Task: estimate the DFT-PBEsol result for In substituting for Ga in Ga2Al (P4/mmm) (1 in 36).
Answer: energy of substitution 0.19 eV

Task: estimate the DFT-PBEsol result for Rb2MgCrH6 (P-3m1, #164).
Answer: formation energy per atom -0.18 eV per atom

Q: What does PET-OMAD-S (machine-learned potential) give for ordered Sr4Te0.5Se2.5 (C2/m, #12)?
A: The compression modulus is 31 GPa.

Q: What does MS1 give for the (100) surface of PdGa3 (Cmcm, #63) (8.5 Å film)?
A: The computed Eg is 0.00 eV.

Q: What does DFT-PBEsol give for a neutral O vacancy in TlSbO3 (R-3) (30-atom cell)?
A: The computed largest gap near EF is 1.535 eV and the computed ε(lowest unoccupied) − ε(highest occupied) is 1.535 eV.

Task: estimate the DFT-HSE06 result for the (100) surface of BaPdP (I4_1md, #109) (10.9 Å film).
Answer: work function φ 2.88 eV

Q: What does r2SCAN+D3(BJ) give for the (010) surface of Ca2RhGeSn (C2/m, #12) (6.6 Å film)?
A: The work function φ is 3.61 eV.

Q: What does r2SCAN+D3(BJ)-ATM give for HfTaVC2 (R3m, #160)?
A: The volume per atom is 12.4 A^3/atom.

Q: What does DFT-HSE06 give for the (10-10) surface of Y3AgAl3Ge2 (P-62m, #189) (12.1 Å film)?
A: The work function φ is 2.87 eV.

Task: estimate the r2SCAN+D3(BJ)-ATM result for In on the Si site in Cr3Si-type Mo3Si (1 in 8).
Answer: DOS within ~0.4 eV of EF 0.466 states/eV per atom

Q: What does DFT-r2SCAN give for Sn substituting for Sb in chalcopyrite ZnGeSb2 (I-42d) (1 in 16)?
A: The a-axis length is 6.104 Å, the lattice parameter c is 12.21 Å, the average nearest-neighbor distance at the 4-coordinate dopant site is 2.632 Å and the volume change per atom is -0.088 %.

Task: estimate the evGW0@r2SCAN result for a sheet of BiScTe3 (R3m) (1 layer).
Answer: computed Eg 1.02 eV

Task: estimate the HSE06+D3(BJ) result for Ga on the Zn site in ZnN2F2 (C2/m, #12) (1 in 7) (remark: doubtful: it includes the strain energy of another functional's geometry).
Answer: energy of substitution 1.91 eV

Task: estimate the DFT-r2SCAN result for a neutral Mg vacancy defect (10-fold site) in Mg6AuBi2 (P-62m, #189) (27-atom cell).
Answer: average nearest-neighbor outward relaxation at the defect site -0.070 Å and largest atomic shift in the host crystal 0.189 Å

Q: What does DFT-HSE06 give for Rh2Sb (Pnma, #62)?
A: The DOS within ~0.4 eV of EF is 0.476 states/eV per atom.

Q: What does PET-OMat-S (machine-learned potential) give for the (110) surface of RbAgC2 (P4/mmm, #123) (15.8 Å film)?
A: The E_surf is 0.09 J/m^2.

Q: What does DFT-r2SCAN give for the (001) surface of SiSn (Fmmm) (5.5 Å film, hydrogen-capped)?
A: The EA is 3.94 eV.

Q: What does DFT-PBEsol give for AgTaS3 (Cmcm, #63)?
A: The formation energy per atom is -0.74 eV per atom.

Task: estimate the DFT-HSE06 result for a neutral H interstitial in MgCu2O4 (I41/amd) (28-atom cell) (remark: doubtful).
Answer: computed largest gap near EF 0.793 eV

Q: What does optB86b-vdW give for Ca2MgAg4Al3 (P-4m2, #115) (remark: doubtful: it includes the strain energy of another functional's geometry)?
A: The formation energy per atom is -0.26 eV per atom.

Task: estimate the DFT-HSE06 result for a neutral Al vacancy defect (site 4 of 6) in CoAl11 (P-3m1, #164) (48-atom cell) (remark: doubtful).
Answer: M_tot per cell 4.56 Bohr magnetons

Task: estimate the MACE-MPA-0 (machine-learned potential) result for the (0001) surface of Fe3As (P6_3/mmc, #194) (8.4 Å film).
Answer: E_surf 1.03 J/m^2

Q: What does DFT-PBEsol give for P substituting for O (site 1 of 5) in Sr4Ti4O11 (Pmm2) (1 in 22) (remark: doubtful)?
A: The energy of substitution is 5.54 eV.

Q: What does vdW-DF2 give for Sr substituting for Ba (12-fold site) in BaGe3 (I4/mmm) (1 in 8)?
A: The DOS within ~0.4 eV of EF is 0.436 states/eV per atom.